We ran r2SCAN on the (10-12) surface of quartz-type AsBO4 (remark: with the H2O and NH3 split) and found that its adsorption energy of H2O on a metal or metalloid ion less that of NH3 is -0.45 eV.
We ran r2SCAN+U on the (121) surface of YVO3 (Pnma) (remark: with the H2O split) and found that its adsorption energy of H2O on a metal or metalloid ion less that of NH3 is -0.49 eV.
We ran r2SCAN on the (10-10) surface of wurtzite CdO (P63mc) (on: cation) (remark: with the H2O and NH3 split) and found that its adsorption energy of H2O on a metal or metalloid ion less that of NH3 is -0.20 eV.